Relaxed structures from a DFT study of MoI4 adsorbed on Si-terminated tetragonal MoSi2(112) precovered with 7.3 H per nm²

They can include metastable forms and reference structures, such as a clean host or a free molecule. Learned potentials proposed many of the starting structures, and made any amorphous part.

A slab (H9I4Mo25Si60, net moment 0.9 μB), relaxed in rev-vdW-DF2 with the first 48 atoms held:
98
Lattice="12.8556 0 0 -3.222 9.6417 0 0 0 27.5" pbc="T T F"
Si 3.178 3.18 6
Si 9.606 3.18 6
Si -0.039 6.394 6
Si 6.389 6.394 6
Si 3.172 9.608 6
Si 9.6 9.608 6
Si 5.609 2.397 6.673
Si 12.036 2.397 6.673
Si 2.392 5.611 6.673
Si 8.82 5.611 6.673
Si -0.825 8.825 6.673
Si 5.603 8.825 6.673
Mo 1.581 1.583 7.321
Mo 8.009 1.583 7.321
Mo 4.793 4.797 7.321
Mo 11.22 4.797 7.321
Mo 1.576 8.011 7.321
Mo 8.004 8.011 7.321
Si 3.982 0.769 7.968
Si 10.41 0.769 7.968
Si 0.765 3.983 7.968
Si 7.193 3.983 7.968
Si 3.977 7.197 7.968
Si 10.404 7.197 7.968
Si 3.196 3.199 8.641
Si 9.624 3.199 8.641
Si -0.02 6.413 8.641
Si 6.407 6.413 8.641
Si 3.191 9.627 8.641
Si 9.619 9.627 8.641
Mo 5.597 2.385 9.289
Mo 12.024 2.385 9.289
Mo 2.38 5.599 9.289
Mo 8.808 5.599 9.289
Mo -0.836 8.813 9.289
Mo 5.591 8.813 9.289
Si 1.57 1.571 9.937
Si 7.997 1.571 9.937
Si 4.781 4.785 9.937
Si 11.209 4.785 9.937
Si 1.564 7.999 9.937
Si 7.992 7.999 9.937
Si 4 0.787 10.609
Si 10.428 0.787 10.609
Si 0.784 4.001 10.609
Si 7.212 4.001 10.609
Si 3.995 7.215 10.609
Si 10.423 7.215 10.609
Mo 3.182 3.191 11.3
Mo 9.614 3.187 11.283
Mo -0.017 6.414 11.332
Mo 6.391 6.404 11.296
Mo 3.201 9.614 11.266
Mo 9.589 9.621 11.273
Si 5.601 2.397 11.891
Si 12.038 2.383 11.889
Si 2.368 5.639 11.856
Si 8.824 5.616 11.879
Si -0.798 8.808 11.88
Si 5.598 8.825 11.87
Si 11.186 4.78 12.624
Si 1.619 8.081 12.617
Si 1.541 1.602 12.659
Si 8.005 1.579 12.701
Si 4.789 4.766 12.738
Si 7.999 8.01 12.694
Mo 4.051 0.798 13.162
Mo 10.424 0.802 13.231
Mo 0.798 4.027 13.216
Mo 7.231 4.026 13.21
Mo 4.002 7.232 13.197
Mo 10.432 7.224 13.187
Si 9.543 3.251 13.847
Si -0.072 6.313 13.89
Si 6.359 6.439 13.866
Si 3.142 9.579 13.94
Si 9.471 9.609 13.856
Si 3.138 3.037 13.994
Si 2.763 5.367 14.349
Si 5.814 2.35 14.432
Si -1.121 9.443 14.372
Si 11.784 2.752 14.517
Si 8.641 5.957 14.507
Si 5.535 8.976 14.513
H -1.634 6.568 14.7
H 0.695 7.283 14.782
H 10.034 0.691 14.938
H 0.548 3.529 14.887
H 6.925 3.826 14.925
H 3.417 6.949 14.876
H 11.73 2.643 16.012
H 8.665 5.817 16.006
H 5.459 8.855 16.007
Mo 4.142 2.164 16.16
I 2.084 9.31 16.695
I 1.74 0.782 16.864
I 2.89 4.707 16.904
I 6.171 3.244 17.586

A slab (H9I4Mo25Si60), relaxed in rev-vdW-DF2 with the first 48 atoms held:
98
Lattice="12.8556 0 0 -3.222 9.6417 0 0 0 27.5" pbc="T T F"
Si 3.178 3.18 6
Si 9.606 3.18 6
Si -0.039 6.394 6
Si 6.389 6.394 6
Si 3.172 9.608 6
Si 9.6 9.608 6
Si 5.609 2.397 6.673
Si 12.036 2.397 6.673
Si 2.392 5.611 6.673
Si 8.82 5.611 6.673
Si -0.825 8.825 6.673
Si 5.603 8.825 6.673
Mo 1.581 1.583 7.321
Mo 8.009 1.583 7.321
Mo 4.793 4.797 7.321
Mo 11.22 4.797 7.321
Mo 1.576 8.011 7.321
Mo 8.004 8.011 7.321
Si 3.982 0.769 7.968
Si 10.41 0.769 7.968
Si 0.765 3.983 7.968
Si 7.193 3.983 7.968
Si 3.977 7.197 7.968
Si 10.404 7.197 7.968
Si 3.196 3.199 8.641
Si 9.624 3.199 8.641
Si -0.02 6.413 8.641
Si 6.407 6.413 8.641
Si 3.191 9.627 8.641
Si 9.619 9.627 8.641
Mo 5.597 2.385 9.289
Mo 12.024 2.385 9.289
Mo 2.38 5.599 9.289
Mo 8.808 5.599 9.289
Mo -0.836 8.813 9.289
Mo 5.591 8.813 9.289
Si 1.57 1.571 9.937
Si 7.997 1.571 9.937
Si 4.781 4.785 9.937
Si 11.209 4.785 9.937
Si 1.564 7.999 9.937
Si 7.992 7.999 9.937
Si 4 0.787 10.609
Si 10.428 0.787 10.609
Si 0.784 4.001 10.609
Si 7.212 4.001 10.609
Si 3.995 7.215 10.609
Si 10.423 7.215 10.609
Mo 3.184 3.214 11.287
Mo 9.604 3.178 11.307
Mo -0.013 6.4 11.326
Mo 3.202 9.592 11.288
Mo 9.592 9.631 11.259
Mo 6.413 6.407 11.361
Si 2.381 5.617 11.849
Si 5.61 2.392 11.866
Si 12.019 2.386 11.893
Si 8.803 5.639 11.927
Si -0.828 8.832 11.879
Si 5.627 8.793 11.915
Si 7.987 1.537 12.607
Si -1.579 4.779 12.584
Si 4.76 4.759 12.637
Si 8.083 8.058 12.61
Si 1.577 1.569 12.673
Si 1.58 8.027 12.691
Mo 3.992 0.826 13.095
Mo 10.435 0.801 13.22
Mo 0.8 3.987 13.186
Mo 7.199 3.953 13.23
Mo -2.373 7.267 13.163
Mo 3.999 7.206 13.263
Si 3.189 3.141 13.893
Si 9.637 3.09 13.868
Si 6.293 6.403 13.895
Si 9.592 9.5 13.929
Si 3.047 9.638 13.87
Si -0.059 6.271 13.969
Si 2.538 5.498 14.403
Si -0.7 8.986 14.414
Si -0.432 2.131 14.513
Si 5.52 2.475 14.5
Si 9.683 5.359 14.477
Si 5.309 9.245 14.523
H 7.955 3.07 14.609
H 6.629 4.935 14.681
H 0.114 3.841 14.804
H 7.244 7.184 14.788
H 10.299 0.224 14.876
H 3.891 6.879 14.991
H -0.527 2.096 16.009
H 5.533 2.445 16.005
H 5.296 9.131 16.021
Mo -0.792 7.289 16.069
I 9.641 8.569 16.777
I 1.616 5.83 16.861
I 10.58 4.971 16.953
I 0.569 9.268 17.362

A slab (H9I4Mo25Si60), relaxed in rev-vdW-DF2 with the first 48 atoms held:
98
Lattice="12.8556 0 0 -3.222 9.6417 0 0 0 27.5" pbc="T T F"
Si 3.178 3.18 6
Si 9.606 3.18 6
Si -0.039 6.394 6
Si 6.389 6.394 6
Si 3.172 9.608 6
Si 9.6 9.608 6
Si 5.609 2.397 6.673
Si 12.036 2.397 6.673
Si 2.392 5.611 6.673
Si 8.82 5.611 6.673
Si -0.825 8.825 6.673
Si 5.603 8.825 6.673
Mo 1.581 1.583 7.321
Mo 8.009 1.583 7.321
Mo 4.793 4.797 7.321
Mo 11.22 4.797 7.321
Mo 1.576 8.011 7.321
Mo 8.004 8.011 7.321
Si 3.982 0.769 7.968
Si 10.41 0.769 7.968
Si 0.765 3.983 7.968
Si 7.193 3.983 7.968
Si 3.977 7.197 7.968
Si 10.404 7.197 7.968
Si 3.196 3.199 8.641
Si 9.624 3.199 8.641
Si -0.02 6.413 8.641
Si 6.407 6.413 8.641
Si 3.191 9.627 8.641
Si 9.619 9.627 8.641
Mo 5.597 2.385 9.289
Mo 12.024 2.385 9.289
Mo 2.38 5.599 9.289
Mo 8.808 5.599 9.289
Mo -0.836 8.813 9.289
Mo 5.591 8.813 9.289
Si 1.57 1.571 9.937
Si 7.997 1.571 9.937
Si 4.781 4.785 9.937
Si 11.209 4.785 9.937
Si 1.564 7.999 9.937
Si 7.992 7.999 9.937
Si 4 0.787 10.609
Si 10.428 0.787 10.609
Si 0.784 4.001 10.609
Si 7.212 4.001 10.609
Si 3.995 7.215 10.609
Si 10.423 7.215 10.609
Mo 3.186 3.193 11.309
Mo 9.614 3.192 11.287
Mo -0.026 6.418 11.326
Mo 6.396 6.403 11.298
Mo 3.198 9.61 11.267
Mo 9.591 9.615 11.273
Si 5.6 2.391 11.892
Si 12.035 2.396 11.884
Si 2.37 5.635 11.853
Si 8.829 5.618 11.88
Si -0.8 8.81 11.867
Si 5.599 8.819 11.873
Si 1.606 8.066 12.634
Si 1.544 1.593 12.672
Si 8.006 1.576 12.692
Si 4.793 4.772 12.722
Si 11.192 4.803 12.698
Si 7.997 8.021 12.714
Mo 4.042 0.793 13.161
Mo 10.425 0.804 13.228
Mo 0.798 4.029 13.208
Mo 7.237 4.019 13.2
Mo -2.415 7.239 13.235
Mo 4.003 7.218 13.205
Si 12.716 0.008 13.836
Si 9.546 3.238 13.848
Si -0.102 6.34 13.899
Si 6.361 6.439 13.862
Si 3.132 9.574 13.944
Si 3.113 3.036 13.999
Si 5.815 2.358 14.427
Si 2.691 5.4 14.36
Si -1.093 9.351 14.38
Si 11.792 2.748 14.517
Si 8.64 5.91 14.518
Si 5.504 9.012 14.512
H 0.781 7.268 14.746
H 10.052 0.679 14.938
H 0.54 3.53 14.881
H 6.916 3.852 14.915
H 10.215 6.905 14.948
H 3.415 6.966 14.886
H 11.741 2.633 16.011
H 8.608 5.739 16.008
H 5.453 8.871 16.005
Mo 4.137 2.196 16.117
I 2.113 9.356 16.7
I 1.771 0.729 16.845
I 2.828 4.703 16.901
I 6.133 3.351 17.548

A slab (H9I4Mo25Si60), relaxed in rev-vdW-DF2 with the first 48 atoms held:
98
Lattice="12.8556 0 0 -3.222 9.6417 0 0 0 27.5" pbc="T T F"
Si 3.178 3.18 6
Si 9.606 3.18 6
Si -0.039 6.394 6
Si 6.389 6.394 6
Si 3.172 9.608 6
Si 9.6 9.608 6
Si 5.609 2.397 6.673
Si 12.036 2.397 6.673
Si 2.392 5.611 6.673
Si 8.82 5.611 6.673
Si -0.825 8.825 6.673
Si 5.603 8.825 6.673
Mo 1.581 1.583 7.321
Mo 8.009 1.583 7.321
Mo 4.793 4.797 7.321
Mo 11.22 4.797 7.321
Mo 1.576 8.011 7.321
Mo 8.004 8.011 7.321
Si 3.982 0.769 7.968
Si 10.41 0.769 7.968
Si 0.765 3.983 7.968
Si 7.193 3.983 7.968
Si 3.977 7.197 7.968
Si 10.404 7.197 7.968
Si 3.196 3.199 8.641
Si 9.624 3.199 8.641
Si -0.02 6.413 8.641
Si 6.407 6.413 8.641
Si 3.191 9.627 8.641
Si 9.619 9.627 8.641
Mo 5.597 2.385 9.289
Mo 12.024 2.385 9.289
Mo 2.38 5.599 9.289
Mo 8.808 5.599 9.289
Mo -0.836 8.813 9.289
Mo 5.591 8.813 9.289
Si 1.57 1.571 9.937
Si 7.997 1.571 9.937
Si 4.781 4.785 9.937
Si 11.209 4.785 9.937
Si 1.564 7.999 9.937
Si 7.992 7.999 9.937
Si 4 0.787 10.609
Si 10.428 0.787 10.609
Si 0.784 4.001 10.609
Si 7.212 4.001 10.609
Si 3.995 7.215 10.609
Si 10.423 7.215 10.609
Mo 3.184 3.214 11.287
Mo 9.604 3.179 11.306
Mo -0.013 6.4 11.325
Mo 3.203 9.592 11.288
Mo 9.592 9.631 11.259
Mo 6.413 6.408 11.36
Si 2.382 5.617 11.848
Si 5.61 2.391 11.867
Si 12.019 2.386 11.893
Si 8.803 5.639 11.926
Si -0.828 8.832 11.879
Si 5.627 8.793 11.915
Si 7.988 1.538 12.607
Si -1.58 4.779 12.584
Si 4.76 4.759 12.638
Si 8.082 8.059 12.61
Si 1.576 1.568 12.674
Si 1.58 8.027 12.692
Mo 3.991 0.826 13.095
Mo 10.435 0.802 13.22
Mo 0.8 3.988 13.187
Mo 7.199 3.954 13.231
Mo -2.374 7.267 13.162
Mo 3.999 7.205 13.263
Si 3.188 3.141 13.892
Si 9.637 3.091 13.868
Si 6.292 6.403 13.892
Si 9.592 9.499 13.93
Si 3.047 9.638 13.871
Si -0.06 6.273 13.967
Si 2.535 5.501 14.404
Si -0.701 8.985 14.415
Si -0.43 2.131 14.513
Si 5.515 2.479 14.501
Si 9.677 5.359 14.476
Si 5.311 9.245 14.523
H 7.949 3.069 14.61
H 6.631 4.936 14.682
H 0.104 3.845 14.802
H 7.241 7.19 14.781
H 10.304 0.23 14.876
H 3.903 6.891 14.991
H -0.524 2.093 16.009
H 5.53 2.449 16.005
H 5.303 9.13 16.02
Mo -0.8 7.287 16.069
I 9.631 8.566 16.772
I 1.609 5.831 16.859
I 10.572 4.968 16.954
I 0.559 9.265 17.365

A slab (H9I4Mo25Si60, net moment 2 μB), relaxed in rev-vdW-DF2 with the first 48 atoms held:
98
Lattice="12.8556 0 0 -3.222 9.6417 0 0 0 27.5" pbc="T T F"
Si 3.178 3.18 6
Si 9.606 3.18 6
Si -0.039 6.394 6
Si 6.389 6.394 6
Si 3.172 9.608 6
Si 9.6 9.608 6
Si 5.609 2.397 6.673
Si 12.036 2.397 6.673
Si 2.392 5.611 6.673
Si 8.82 5.611 6.673
Si -0.825 8.825 6.673
Si 5.603 8.825 6.673
Mo 1.581 1.583 7.321
Mo 8.009 1.583 7.321
Mo 4.793 4.797 7.321
Mo 11.22 4.797 7.321
Mo 1.576 8.011 7.321
Mo 8.004 8.011 7.321
Si 3.982 0.769 7.968
Si 10.41 0.769 7.968
Si 0.765 3.983 7.968
Si 7.193 3.983 7.968
Si 3.977 7.197 7.968
Si 10.404 7.197 7.968
Si 3.196 3.199 8.641
Si 9.624 3.199 8.641
Si -0.02 6.413 8.641
Si 6.407 6.413 8.641
Si 3.191 9.627 8.641
Si 9.619 9.627 8.641
Mo 5.597 2.385 9.289
Mo 12.024 2.385 9.289
Mo 2.38 5.599 9.289
Mo 8.808 5.599 9.289
Mo -0.836 8.813 9.289
Mo 5.591 8.813 9.289
Si 1.57 1.571 9.937
Si 7.997 1.571 9.937
Si 4.781 4.785 9.937
Si 11.209 4.785 9.937
Si 1.564 7.999 9.937
Si 7.992 7.999 9.937
Si 4 0.787 10.609
Si 10.428 0.787 10.609
Si 0.784 4.001 10.609
Si 7.212 4.001 10.609
Si 3.995 7.215 10.609
Si 10.423 7.215 10.609
Mo 3.182 3.209 11.271
Mo 9.639 3.179 11.265
Mo -0.007 6.395 11.264
Mo 6.396 6.421 11.271
Mo 3.2 9.609 11.263
Mo 9.605 9.636 11.272
Si 5.621 2.399 11.864
Si 12.033 2.402 11.884
Si 2.39 5.616 11.883
Si 8.831 5.612 11.866
Si -0.814 8.829 11.868
Si 5.595 8.835 11.863
Si 1.6 1.573 12.745
Si 4.816 4.789 12.735
Si 8.03 7.99 12.729
Si 8.003 1.573 12.773
Si 11.224 4.794 12.76
Si 1.582 8.014 12.75
Mo 4.016 0.795 13.127
Mo 7.23 4.006 13.12
Mo 10.44 7.219 13.124
Mo 10.442 0.794 13.218
Mo 0.8 4.015 13.212
Mo 4.008 7.229 13.194
Si 9.617 3.164 13.845
Si -0.022 6.389 13.843
Si 3.242 3.136 13.853
Si 6.452 6.317 13.891
Si 9.659 9.547 13.859
Si 3.172 9.596 13.875
Si 5.846 8.642 14.394
Si -0.569 2.233 14.492
Si 5.771 2.331 14.462
Si 2.622 5.463 14.496
Si 9.012 5.512 14.47
Si -0.64 8.735 14.482
H 10.149 0.433 14.935
H 0.513 3.72 14.918
H 3.689 6.918 14.893
H 5.611 8.612 15.945
H -0.697 2.205 15.988
H 5.715 2.362 15.972
H 2.483 5.449 15.992
H 8.951 5.533 15.978
H -0.704 8.75 15.99
I 5.811 5.762 17.123
I 2.953 9.072 17.26
I 10.592 0.239 17.933
Mo 5.352 8.224 17.868
I 5.008 7.821 20.428

A slab (H9Mo24Si60), relaxed in rev-vdW-DF2 with the first 48 atoms held:
93
Lattice="12.8556 0 0 -3.222 9.6417 0 0 0 27.5" pbc="T T F"
Si 3.178 3.18 6
Si 9.606 3.18 6
Si -0.039 6.394 6
Si 6.389 6.394 6
Si 3.172 9.608 6
Si 9.6 9.608 6
Si 5.609 2.397 6.673
Si 12.036 2.397 6.673
Si 2.392 5.611 6.673
Si 8.82 5.611 6.673
Si -0.825 8.825 6.673
Si 5.603 8.825 6.673
Mo 1.581 1.583 7.321
Mo 8.009 1.583 7.321
Mo 4.793 4.797 7.321
Mo 11.22 4.797 7.321
Mo 1.576 8.011 7.321
Mo 8.004 8.011 7.321
Si 3.982 0.769 7.968
Si 10.41 0.769 7.968
Si 0.765 3.983 7.968
Si 7.193 3.983 7.968
Si 3.977 7.197 7.968
Si 10.404 7.197 7.968
Si 3.196 3.199 8.641
Si 9.624 3.199 8.641
Si -0.02 6.413 8.641
Si 6.407 6.413 8.641
Si 3.191 9.627 8.641
Si 9.619 9.627 8.641
Mo 5.597 2.385 9.289
Mo 12.024 2.385 9.289
Mo 2.38 5.599 9.289
Mo 8.808 5.599 9.289
Mo -0.836 8.813 9.289
Mo 5.591 8.813 9.289
Si 1.57 1.571 9.937
Si 7.997 1.571 9.937
Si 4.781 4.785 9.937
Si 11.209 4.785 9.937
Si 1.564 7.999 9.937
Si 7.992 7.999 9.937
Si 4 0.787 10.609
Si 10.428 0.787 10.609
Si 0.784 4.001 10.609
Si 7.212 4.001 10.609
Si 3.995 7.215 10.609
Si 10.423 7.215 10.609
Mo 3.177 3.191 11.318
Mo 9.624 3.188 11.293
Mo -0.024 6.408 11.322
Mo 6.392 6.41 11.3
Mo 3.191 9.61 11.261
Mo 9.594 9.612 11.293
Si 2.342 5.663 11.82
Si 12.035 2.384 11.88
Si 8.825 5.599 11.874
Si -0.8 8.8 11.883
Si 5.595 8.845 11.86
Si 5.615 2.377 11.982
Si 4.875 4.755 12.637
Si 1.621 8.047 12.625
Si 1.539 1.586 12.675
Si 7.994 1.59 12.749
Si 11.197 4.783 12.687
Si 8.01 8.015 12.713
Mo 4.039 0.771 13.164
Mo 10.424 0.786 13.226
Mo 0.792 4.009 13.222
Mo 7.243 4.035 13.196
Mo 4.024 7.248 13.201
Mo 10.436 7.22 13.222
Si 3.202 9.595 13.835
Si 12.738 0.011 13.889
Si 3.182 2.966 13.94
Si 9.584 3.224 13.867
Si -0.118 6.316 13.879
Si 6.402 6.405 13.854
Si 2.901 5.239 14.108
Si -1.035 9.242 14.337
Si 11.864 2.686 14.508
Si 8.732 5.823 14.508
Si 5.744 8.776 14.506
H 0.782 7.192 14.743
Si 5.897 2.156 14.765
H 9.973 0.727 14.92
H 6.769 3.772 14.89
H 3.471 6.655 14.905
H 10.26 6.946 14.949
H 0.55 3.837 14.952
H 11.849 2.533 16.001
H 8.67 5.709 16.004
H 5.638 8.706 16.002
